Computed values

crystal & case & method & remark & O 1s XPS binding energy shift (initial-state approximation) referenced to the mean of all O sites in the defect-free film [eV] & ΔE$_B$(O 1s, initial state) with respect to the same site in the defect-free cell [eV] \\
\hline
low-density amorphous InGaZnO$_4$ (4.75 g/cm³) & O atom (bonded to 3 In and 1 Zn; 2.79 Å from the defect) at interstitial H (charge -1; as H on metal; nearest metals Ga at 1.7 Å, In at 2.0 Å, In at 2.4 Å, In at 3.2 Å and Ga at 3.4 Å) & DFT (r2SCAN) & not checked against measurements; a learned potential made the glass; usually not the lowest form at this charge; without the cell's charged background, about 0.2 eV higher per unit of positive charge; with the core hole its sign may differ & 0.21 & -0.33 \\